- PdCoO₃ in R3, R3-type order, 62% pairs of dissimilar atoms: r2SCAN energy relative to the R-3 order 16.26 meV/atom
- NiAuF₆ in P3̄: MS0 (remark: doubtful: it includes the strain energy of another functional's geometry) energy relative to the R-3 order -0.301 meV/atom
- CuGeF6 in P-3: BEEF-vdW (remark: doubtful: it includes the strain energy of another functional's geometry) energy relative to the R-3 order 167.8 meV/atom
- MoSbF₆ in P3̄: LDA (remark: not the ground state; doubtful: it includes the strain energy of another functional's geometry) energy relative to the R-3 order 20.19 meV/atom
- HfCdO₃ in R32, R3-type order, 12% pairs of dissimilar atoms: LDA (remark: doubtful: it includes the strain energy of another functional's geometry) energy relative to the R-3 order 172.0 meV/atom
- PbCuF₆ in P3̄: LDA (remark: doubtful: it includes the strain energy of another functional's geometry) energy relative to the R-3 order 18.87 meV/atom
- InTlF6 in P-3: LDA (remark: doubtful: it includes the strain energy of another functional's geometry) energy relative to the R-3 order -2.345 meV/atom
- CoTi₃S₆ in R3, R3-type order, 50% pairs of dissimilar atoms: PET-OMat-S (machine-learned potential) energy relative to the R-3 order 37.88 meV/atom
- GaCrF₆ in P3̄: vdW-DF2 (remark: doubtful: it includes the strain energy of another functional's geometry) energy relative to the R-3 order -1.160 meV/atom
- GeIrF₆ in P3: PBEsol (remark: doubtful: the cells may differ in a second way, such as a distortion that only some of them made, so their differences needn't come from the stated change) energy relative to the R-3 order -53.83 meV/atom
- IrZnBr₆ in P3: PBEsol (remark: doubtful: the cells may differ in a second way, such as a distortion that only some of them made, so their differences needn't come from the stated change) energy relative to the R-3 order -3.599 meV/atom
- CaBiF6 in P3: WC (remark: doubtful: it includes the strain energy of another functional's geometry) energy relative to the R-3 order 28.11 meV/atom